| Crystal | System | Theory | Average bond length of Pb in the domain interior [Å] | Average bond length of Ti in the domain interior [Å] | d_mean(Pb) at the domain wall [Å] | d_mean(Ti) at the domain wall [Å] | d_mean(Pb) at the domain-wall-motion transition state [Å] | d_mean(Ti) at the domain-wall-motion transition state [Å] |
|---|---|---|---|---|---|---|---|---|
| (110) boundary between ferroelectric domains with polarizations 180° apart in tetragonal PbTiO3 | held at its room-temperature lattice | r²SCAN+rVV10 | 2.653 | 2.010 | 2.832 | 2.005 | 2.809 | 2.003 |